Calculated properties

We ran DFT-r2SCAN on a (010)-oriented surface of HfZrVN3 (space group Imm2, no. 44) (slab thickness = 4.4 Å) and found that its magnetic moment is 0.40 μB/atom.
We ran DFT-r2SCAN on Lu substituting for Ti in baddeleyite-type TiO2 (space group P21/c) (1 in 8) and found that its net spin moment of the cell is 0.975 μB and its largest spin moment on one atom is 0.149 μB.